r2SCAN meta-GGA run on KTiCd5 (Pmma), NM calculation finished: E_f = 0.00 eV/atom
r²SCAN+rVV10 run on PNTe (P-1) finished: E_f = -0.15 eV/atom
r²SCAN+rVV10 run on TiSeF8 (Pna2_1) finished: E_f = -2.75 eV/atom
r2SCAN meta-GGA run on Nb4CrMn2Be6 (R-3m) finished: E_f = -0.09 eV/atom